First-principles data

r2SCAN meta-GGA predicts that AuMnO2 (C2/m) (on the lattice of AgMnO2) (remark: without LO-TO splitting) has a highest Γ-point phonon frequency of 626 cm-1.
GGA-PBEsol predicts that Br1 Ca2 Cl1 O2 Zn1 (I4mm, No. 107) has a lowest optical-branch frequency at the BZ center (negative for an imaginary mode) of 82.60 cm-1, an average ε∞ of 4.079, a static refractive index n(0) averaged over directions of 2.020 and a birefringence Δn (ne − no) of 0.015.
PET-OMat-S (machine-learned potential) gives CaMgGe (F-43m) a VRH shear modulus G of 24.88 GPa, a VRH-averaged elastic modulus E of 60.65 GPa, an elastic constant C11 of 83.42 GPa, an elastic constant C12 of 12.28 GPa, an elastic constant C44 of 19.51 GPa and a νH of 0.219.
GGA-PBEsol predicts that Hg2 S2 Se3 Zn3 (R3m, No. 160) has a formation enthalpy of -0.5 eV/atom.
r2SCAN meta-GGA gives Ir1 Rb1 S2 (R-3m, No. 166) a D_calc of 6.712 g/cc, an average distance from each atom to its closest neighbor of 2.623 Å, a cell parameter a of 3.734 Å, a length of lattice vector c of 21.00 Å and an average distance from the Rb site to its 6 nearest neighbors of 3.222 Å.
GGA-PBEsol gives Cd3HgBe2Te6 (P3m1) a formation enthalpy of -0.3 eV/atom.
DFT-LDA predicts that Ba2 Ga1 Nb1 O6 (Fm-3m, No. 225) has a cell volume per atom of 13 Å³/atom.
PET-OMAD-S (machine-learned potential) predicts that As1 Bi1 In2 (I-42d, No. 122) has a lowest optical-branch frequency at the BZ center (negative for an imaginary mode) of 27.66 cm-1.
PET-MAD-S 1.6 (machine-learned potential) predicts that La1 Nb1 S4 (P2/c, No. 13) has a formation enthalpy of -1.7 eV/atom.
DD-RSH-CAM gives Al1 Ga1 In3 P5 (Cm, No. 8) (at p = 2 GPa) a theoretical bandgap energy of 2.2 eV.
PET-OMAD-S (machine-learned potential) predicts that Al1 Ca1 Ga1 S4 (P4/nbm, No. 125) has a lowest optical-branch frequency at the BZ center (negative for an imaginary mode) of 86.98 cm-1.
DFT-LDA gives Ca3Al2As4 (C2/c) (+1.2% biaxial strain in the (010) plane) a theoretical direct band gap of 1.070 eV.